Calculated properties

compound & system & theory & remark & classical barrier to electron trapping by the defect in charge state +3, from configuration-coordinate curves [eV] \\
\hline
anatase (TiO₂) & substitutional nitrogen on the oxygen site, net spin 2 μB at charge +3 and 1 μB at charge +2, in a metastable form at charge +2 & HSE06 & one charge is never the lowest (negative U); from an extrapolated curve; such barriers missed their lab check, and real ones can be far lower & 0.01 \\